Within r2SCAN, monoclinic Ni8Fe3 (C2/m) is found to have a lattice constant a of 7.880 angstrom, a length of lattice vector b of 3.488 angstrom, a unit-cell edge length c of 9.023 angstrom, a mass per unit volume of 8.849 g/cm³, a mean distance to the closest neighbouring atom of 2.464 angstrom and a conventional-cell β of 105.4 deg. Y on the Sc site (Y_Sc) in a sheet of ScSe2 (sublattice concentration 1/12) was studied in HSE06, where its lattice constant a equals 3.894 angstrom, its length of lattice vector b equals 7.142 angstrom, its thickness d from the bottommost to the topmost atom equals 3.360 angstrom, its doped-site bond distance d_avg, averaged over the 6 nearest neighbours equals 2.843 angstrom and its ΔA_atom/A_atom equals 0.962 %.